Calculated properties

At the r2SCAN level, the tetragonal Nb₃Ru₄Cu(1 0 0) surface (space group #139) (8.8 Å thick film) shows a surface energy per unit area of 2.48 J/m².
At the PET-OMat-S (machine-learned potential) level, the tetragonal SrZn₂Ge₂(1 0 0) surface (space group #129) (4.3 Å thick film) shows a surface energy per unit area of 0.62 J/m².
According to HSE06, the rhombohedral Cs₄KH₅(112̄0) surface (space group #166) (6.5 Å thick film) has a surface energy per unit area of 0.22 J/m².
At the PBEsol level, the tetragonal K₂NiO₂(1 1 0) surface (space group #139) (5.5 Å thick film) shows a surface energy per unit area of 0.21 J/m².
At the HSE06 level, the (001) surface of SrRh2As2 (space group P21/c) (12.6 Å film) (remark: doubtful: it includes the strain energy of another functional's geometry) shows a surface energy per unit area of 0.85 J/m².
At the PBEsol+D3(BJ) level, the (11-20) surface of Hg2ZnSe3 (space group P3m1) (6.3 Å film) (remark: doubtful: it includes the strain energy of another functional's geometry) shows a surface energy per unit area of 0.53 J/m².
According to HSE06, the orthorhombic Au₂Ag(1 0 0) surface (space group #63) (6.1 Å thick film) (remark: doubtful: it includes the strain energy of another functional's geometry) has a surface energy per unit area of 0.95 J/m².
At the HSE06 level, the rhombohedral Mg₃TiRh₄(112̄0) surface (space group #166) (10.9 Å thick film) (remark: doubtful: it includes the strain energy of another functional's geometry) shows a surface energy per unit area of 1.80 J/m².
According to r²SCAN+rVV10+SOC, the tetragonal Ba₂MgS₂I₂(1 0 0) surface (space group #139) (7.4 Å thick film) (remark: doubtful: it includes the strain energy of another functional's geometry) has a surface energy per unit area of 0.59 J/m².
At the LDA level, the tetragonal UPd₂Ge₂(1 0 0) surface (space group #139) (6.1 Å thick film) (remark: not the ground state; doubtful: it includes the strain energy of another functional's geometry) shows a surface energy per unit area of 1.78 J/m².
According to HISS+SOC, the tetragonal CaMgAu₂(1 1 0) surface (space group #123) (9.7 Å thick film) (remark: doubtful: it includes the strain energy of another functional's geometry) has a surface energy per unit area of 0.68 J/m².
At the HSE06 level, the monoclinic Y₃Ag₈(1 0 0) surface (space group #12) (9.1 Å thick film) (remark: doubtful: it includes the strain energy of another functional's geometry) shows a surface energy per unit area of 1.06 J/m².
According to r²SCAN+SOC, the tetragonal V₈Mo(1 0 1) surface (space group #139) (11.3 Å thick film) (remark: doubtful: it includes the strain energy of another functional's geometry) has a surface energy per unit area of 2.79 J/m².
According to MS0, the orthorhombic In₅PAs₄(1 0 0) surface (space group #44) (6.4 Å thick film) (remark: doubtful: it includes the strain energy of another functional's geometry) has a surface energy per unit area of 0.61 J/m².
According to r2SCAN, the (111) surface of Hf6In2S (space group Fm-3m) (10.5 Å film) has a surface energy per unit area of 2.02 J/m².
At the LDA level, the tetragonal Nb₅IrRh₄(1 0 1) surface (space group #123) (5.6 Å thick film) (remark: doubtful: it includes the strain energy of another functional's geometry) shows a surface energy per unit area of 3.05 J/m².
At the HSE06 level, the (101) surface of Pt5Zn4Ga (space group P4/mmm) (8.4 Å film) (remark: doubtful: it includes the strain energy of another functional's geometry) shows a surface energy per unit area of 1.68 J/m².
At the PBEsol level, the (100) surface of Sr6Zn5Al (space group Cmmm) (8.1 Å film) shows a surface energy per unit area of 0.64 J/m².
According to MACE-MPA-0 (machine-learned potential), the monoclinic Cu₂HgGeS₃Se(0 1 0) surface (space group #8) (11.7 Å thick film) has a surface energy per unit area of 0.42 J/m².
According to PET-OMat-S (machine-learned potential), the tetragonal LaFeGe₃(1 0 0) surface (space group #107) (8.6 Å thick film) has a surface energy per unit area of 0.99 J/m².
According to HSE12s, the (110) surface of ScNbO4 (space group C2/m) (11.1 Å film) (remark: doubtful: it includes the strain energy of another functional's geometry) has a surface energy per unit area of 0.77 J/m².
At the optPBE-vdW level, the hexagonal Zr₆CuAs₂(101̄0) surface (space group #189) (19.2 Å thick film) (remark: doubtful: it includes the strain energy of another functional's geometry) shows a surface energy per unit area of 1.69 J/m².
At the r2SCAN level, the (110) surface of Ta5Nb3 (space group P4/mmm) (11.6 Å film) shows a surface energy per unit area of 2.43 J/m².
According to PBEsol, the tetragonal TaNbIn(1 0 0) surface (space group #107) (6.9 Å thick film) has a surface energy per unit area of 2.38 J/m².